r2SCAN meta-GGA predicts that Ba₂PdGa₂ (C2/m, #12) has a DOS(E_F) of 0.69 per eV per atom.
r2SCAN meta-GGA gives V₃PdPt₄ (Pmmm, #47) a DOS(E_F) of 0.69 per eV per atom.
r2SCAN meta-GGA predicts that LaFeNi3Cu (P-6m2) has a DOS(E_F) of 0.62 per eV per atom.
r2SCAN meta-GGA gives MnCo₂Zn (Imm2, #44) a DOS(E_F) of 0.41 per eV per atom.
r2SCAN meta-GGA gives Ta₂Co₅AlB₂ (P4/mbm, #127) a DOS(E_F) of 0.50 per eV per atom.
r2SCAN+rVV10 gives La₆SbAs₂S₃ (C2/m, #12) a DOS(E_F) of 0.39 per eV per atom.
r2SCAN meta-GGA predicts that ScTaFeRu (P4mm) has a DOS(E_F) of 0.30 per eV per atom.
r2SCAN meta-GGA gives Mg3Zn8Sn (P3m1) a DOS(E_F) of 0.24 per eV per atom.
r2SCAN meta-GGA gives Pd₂Te (Pnma, #62) a DOS(E_F) of 0.49 per eV per atom.
r2SCAN+rVV10 gives BaPt₂SnBi (P2₁/m, #11) a DOS(E_F) of 0.44 per eV per atom.
r2SCAN meta-GGA gives Ca₂IrPt₃Ga₄ (P-4m2, #115) a DOS(E_F) of 0.35 per eV per atom.
r2SCAN meta-GGA predicts that YbPt2B (P6222) has a DOS(E_F) of 1.35 per eV per atom.